trigonal Co3CuAl4 (space group P3m1) by PBEsol+DMFT -> largest lasting moment of a d shell in the paramagnet 0.630 μB, largest instantaneous moment of a d shell 1.546 μB, mass enhancement of the quasiparticles 1.885
trigonal Fe5Ga (space group P-3m1) by PBEsol+DMFT -> largest lasting moment of a d shell in the paramagnet 2.289 μB, largest instantaneous moment of a d shell 2.594 μB
rhombohedral NiCo4Ge2 (space group R-3m), +1.5% biaxial strain parallel to (0001) by PBEsol+DMFT -> largest lasting moment of a d shell in the paramagnet 0.325 μB, largest instantaneous moment of a d shell 1.435 μB, mass enhancement of the quasiparticles 1.703
tetragonal Ni4Zn3 (space group I4/mmm) by PBEsol+DMFT -> largest lasting moment of a d shell in the paramagnet 0.143 μB, largest instantaneous moment of a d shell 0.972 μB, mass enhancement of the quasiparticles 1.653
hexagonal Cr2GeN (space group P63/mmc) by PBEsol+DMFT -> largest lasting moment of a d shell in the paramagnet 2.056 μB, largest instantaneous moment of a d shell 2.747 μB
tetragonal Y2IrCo (space group P4/mmm) by PBEsol+DMFT -> largest lasting moment of a d shell in the paramagnet 0.554 μB, largest instantaneous moment of a d shell 1.514 μB, mass enhancement of the quasiparticles 1.921
A15 V3Ge (space group Pm-3n) by PBEsol+DMFT -> largest lasting moment of a d shell in the paramagnet 0.301 μB, largest instantaneous moment of a d shell 1.889 μB, mass enhancement of the quasiparticles 1.322
monoclinic CoCr2Se4 (space group C2/m), +1.5% biaxial strain parallel to (001) by PBEsol+DMFT -> largest lasting moment of a d shell in the paramagnet 3.122 μB, largest instantaneous moment of a d shell 3.379 μB
monoclinic MnAlB (space group C2/m), +1.2% biaxial strain parallel to (001) by PBEsol+DMFT -> largest lasting moment of a d shell in the paramagnet 0.209 μB, largest instantaneous moment of a d shell 1.886 μB, mass enhancement of the quasiparticles 1.361
monoclinic TaNb2Si3Ge3 (space group C2) by PBEsol+DMFT -> largest lasting moment of a d shell in the paramagnet 0.073 μB, largest instantaneous moment of a d shell 1.718 μB, mass enhancement of the quasiparticles 1.047
Hf3NbSe7Te (space group P3m1) by PBEsol+DMFT -> largest lasting moment of a d shell in the paramagnet 0.270 μB, largest instantaneous moment of a d shell 1.759 μB, mass enhancement of the quasiparticles 1.170
cubic AgCr4MnSe8 (space group F-43m) by PBEsol+DMFT -> largest lasting moment of a d shell in the paramagnet 4.326 μB, largest instantaneous moment of a d shell 4.392 μB
rhombohedral V3Cr3Sb2 (space group R32), pressurized to 5 GPa by PBEsol+DMFT -> largest lasting moment of a d shell in the paramagnet 0.313 μB, largest instantaneous moment of a d shell 2.029 μB, mass enhancement of the quasiparticles 1.340
MnWB (space group P4/mbm), on the lattice of MoWB by PBEsol+DMFT -> largest lasting moment of a d shell in the paramagnet 1.347 μB, largest instantaneous moment of a d shell 2.402 μB, mass enhancement of the quasiparticles 2.336
orthorhombic Zr4Ti2BSb2 (space group Amm2) by PBEsol+DMFT -> largest lasting moment of a d shell in the paramagnet 0.097 μB, largest instantaneous moment of a d shell 1.616 μB, mass enhancement of the quasiparticles 1.077
CaFe2C2 (space group I4/mmm), at 4 GPa by PBEsol+DMFT -> largest lasting moment of a d shell in the paramagnet 0.192 μB, largest instantaneous moment of a d shell 1.680 μB, mass enhancement of the quasiparticles 1.274
tetragonal K2MnCl4Br2 (space group I4/mmm), uniaxially strained by -1.2% along [001] by PBEsol+DMFT -> largest lasting moment of a d shell in the paramagnet 3.255 μB, largest instantaneous moment of a d shell 3.468 μB
tetragonal TiMnIrPd (space group P42/mmc) by PBEsol+DMFT -> largest lasting moment of a d shell in the paramagnet 3.514 μB, largest instantaneous moment of a d shell 3.685 μB
Sr2TiRuO6 (space group P4/mmm), P4/mmm order with 33% unlike pairs by PBEsol+DMFT -> largest lasting moment of a d shell in the paramagnet 0.855 μB, largest instantaneous moment of a d shell 1.732 μB, mass enhancement of the quasiparticles 1.954
tetragonal Co4Pt5Cu (space group P4/mmm), +3% biaxial strain parallel to (001) by PBEsol+DMFT -> largest lasting moment of a d shell in the paramagnet 1.505 μB, largest instantaneous moment of a d shell 1.882 μB, mass enhancement of the quasiparticles 3.383
orthorhombic VWAs2 (space group Pmc21) by PBEsol+DMFT -> largest lasting moment of a d shell in the paramagnet 0.305 μB, largest instantaneous moment of a d shell 1.893 μB, mass enhancement of the quasiparticles 1.226
NiWS4 (space group P2/c) by PBEsol+DMFT -> largest lasting moment of a d shell in the paramagnet 0.144 μB, largest instantaneous moment of a d shell 0.989 μB, mass enhancement of the quasiparticles 1.141
hexagonal MnPdP (space group P-62m) by PBEsol+DMFT (remark: not the ground state) -> largest lasting moment of a d shell in the paramagnet 3.519 μB, largest instantaneous moment of a d shell 3.677 μB
monoclinic MnOsSi2 (space group P21), pressurized to 12 GPa by PBEsol+DMFT -> largest lasting moment of a d shell in the paramagnet 0.563 μB, largest instantaneous moment of a d shell 1.888 μB, mass enhancement of the quasiparticles 1.498
monoclinic ZrV2S4 (space group Cm), in the unit cell of ZrV2Se4 by PBEsol+DMFT -> largest lasting moment of a d shell in the paramagnet 2.932 μB, largest instantaneous moment of a d shell 3.078 μB
trigonal Ta2VSnSe8 (space group P3m1), uniaxially strained by -2% along [11-20] by PBEsol+DMFT -> largest lasting moment of a d shell in the paramagnet 1.213 μB, largest instantaneous moment of a d shell 2.132 μB, mass enhancement of the quasiparticles 1.719
tetragonal ZnV2O4 (space group I41/amd), pressurized to 6 GPa by PBEsol+DMFT -> largest lasting moment of a d shell in the paramagnet 1.816 μB, largest instantaneous moment of a d shell 2.110 μB, mass enhancement of the quasiparticles 7.737
tetragonal Sr2ZrPdO6 (space group P4/mmm), P4/mmm configuration, 67% heteroatomic pairs by PBEsol+DMFT -> largest lasting moment of a d shell in the paramagnet 0.000 μB, largest instantaneous moment of a d shell 1.100 μB
hexagonal Ni5Cu (space group P-6m2), +1.5% biaxial strain parallel to (0001) by PBEsol+DMFT -> largest lasting moment of a d shell in the paramagnet 0.337 μB, largest instantaneous moment of a d shell 1.041 μB, mass enhancement of the quasiparticles 2.312
monoclinic FePt5 (space group C2/m), -1% biaxial strain parallel to (100) by PBEsol+DMFT -> largest lasting moment of a d shell in the paramagnet 2.823 μB, largest instantaneous moment of a d shell 2.973 μB
tetragonal Ti2Cr2N3 (space group I4/mmm), under +4.5% shear between [110] and [001] by PBEsol+DMFT -> largest lasting moment of a d shell in the paramagnet 1.203 μB, largest instantaneous moment of a d shell 2.280 μB, mass enhancement of the quasiparticles 2.330
tetragonal Sc2CoPb (space group P4/mmm) by PBEsol+DMFT -> largest lasting moment of a d shell in the paramagnet 0.339 μB, largest instantaneous moment of a d shell 1.441 μB, mass enhancement of the quasiparticles 1.331